Computed values

compound & case & theory & remark & result \\
\hline
gas-phase reaction Ge(NEtMe)4 + HF → GeF(NEtMe)3 + HNEtMe & - & ωB97M-V//PBE0-D3(BJ) & not checked against measurements & reaction enthalpy at 298 K -55.0 kJ mol⁻¹; ΔG_rxn at 298 K and 1 bar -76 kJ mol⁻¹; ΔG_rxn at 500 K and 1 bar -90 kJ mol⁻¹; ΔG_rxn at 700 K and 1 bar -104 kJ mol⁻¹ \\
gas-phase reaction Zn(dmap)2 + H2O → Zn(OH)(dmap) + Hdmap & dmap: 1-dimethylamino-2-propoxo & PBE0-D3(BJ) & not checked against measurements & reaction enthalpy at 298 K 46.0 kJ mol⁻¹; ΔS of reaction at T = 298 K and p = 1 bar 61 J/(mol K) \\
gas-phase reaction Ti(NMe2)4 + HF → TiF(NMe2)3 + HNMe2 & - & PBE0-D3(BJ) & not checked against measurements & reaction enthalpy at 298 K -108.1 kJ mol⁻¹; ΔS of reaction at T = 298 K and p = 1 bar 28 J/(mol K) \\
gas-phase reaction Ir(EtCp)(CO)2 + NH3 → Ir(NH2)(CO)2 + EtCpH & - & ωB97M-V//PBE0-D3(BJ) & not checked against measurements & reaction enthalpy at 298 K 167.1 kJ mol⁻¹; ΔG_rxn at 298 K and 1 bar 158 kJ mol⁻¹; ΔG_rxn at 500 K and 1 bar 151 kJ mol⁻¹; ΔG_rxn at 700 K and 1 bar 143 kJ mol⁻¹ \\
gas-phase protolysis Rh(acac)(cod) + HCl → Rh(cod)Cl + Hacac & Hacac: acetylacetone (enol), acac: acetylacetonate, cod: 1,5-cyclooctadiene & PBE0-D3(BJ)//ωB97X-D3(BJ) & the same calculation in ωB97M-V missed its lab check on transition metals' reaction enthalpies & enthalpy of reaction at 298 K 38.5 kJ mol⁻¹ \\
the gas-phase reaction Ti(OMe)4 + SiH4 → TiH(OMe)3 + SiH3(OMe) & - & CCSD(T)//PBE0-D3(BJ) & not checked against measurements & reaction enthalpy at 298 K 62.0 kJ mol⁻¹ \\
gas-phase reaction WCl4 → WCl3 + Cl & - & rev-vdW-DF2//PBE0-D3(BJ) & - & reaction enthalpy at 298 K 387.3 kJ mol⁻¹ \\
gas-phase reaction Hf(iPr)(OMe)3 → HfH(OMe)3 + propene & - & r²SCAN-D4//PBE0-D3(BJ) & not checked against measurements & reaction enthalpy at 298 K 104.9 kJ mol⁻¹ \\
gas-phase reaction Ti(iPr)(OMe)3 → TiH(OMe)3 + propene & - & ωB97M-V//PBE0-D3(BJ) & not checked against measurements & reaction enthalpy at 298 K 108.0 kJ mol⁻¹; ΔG_rxn at 298 K and 1 bar 60 kJ mol⁻¹; ΔG_rxn at 500 K and 1 bar 25 kJ mol⁻¹; ΔG_rxn at 700 K and 1 bar -10 kJ mol⁻¹ \\
gas-phase reaction Ti(NEt2)(OMe)3 → TiH(OMe)3 + EtN=CHMe & - & ωB97M-V//PBE0-D3(BJ) & not checked against measurements & reaction enthalpy at 298 K 158.5 kJ mol⁻¹; ΔG_rxn at 298 K and 1 bar 105 kJ mol⁻¹; ΔG_rxn at 500 K and 1 bar 66 kJ mol⁻¹; ΔG_rxn at 700 K and 1 bar 27 kJ mol⁻¹ \\
gas-phase reaction vtms → Si(CH3)2(CHCH2) + CH3 & vtms: vinyltrimethylsilane, SiC5H12 & CCSD(T)//PBE0-D3(BJ) & - & reaction enthalpy at 298 K 377.4 kJ mol⁻¹ \\
gas-phase reaction ZnMe(StBu) → ZnMe(SH) + Me2C=CH2 & - & PBE0-D3(BJ) & not checked against measurements & reaction enthalpy at 298 K 70.5 kJ mol⁻¹; ΔS of reaction at T = 298 K and p = 1 bar 179 J/(mol K) \\
the gas-phase reaction Zn(N(CH3)2)(C2H5) → Zn(N(CH3)2) + C2H5 & - & PBE0-D3(BJ) & not checked against measurements & reaction enthalpy at 298 K 275.5 kJ mol⁻¹; molar reaction entropy at 298 K, 1 bar 171 J/(mol K) \\
gas-phase reaction Ga(NEt2)3 + H2O → Ga(NEt2)2(OH) + HNEt2 & - & ωB97M-V//PBE0-D3(BJ) & not checked against measurements & reaction enthalpy at 298 K -23.5 kJ mol⁻¹; ΔG_rxn at 298 K and 1 bar -37 kJ mol⁻¹; ΔG_rxn at 500 K and 1 bar -48 kJ mol⁻¹; ΔG_rxn at 700 K and 1 bar -59 kJ mol⁻¹ \\
gas-phase reaction Al(C2H5)2(EtCp) → Al(cyclo[C(CH2)CHCHCHCH])(C2H5)2 + CH3 & - & CCSD(T)//PBE0-D3(BJ) & not checked against measurements & reaction enthalpy at 298 K 316.0 kJ mol⁻¹ \\
gas-phase reaction Al(CH3CH(CH2)CH3)2Cl → AlH(CH3CH(CH2)CH3)Cl + CH3C(CH2)CH3 & - & ωB97M(2)//PBE0-D3(BJ) & the same calculation in ωB97M-V missed its lab check & reaction enthalpy at 298 K 110.5 kJ mol⁻¹ \\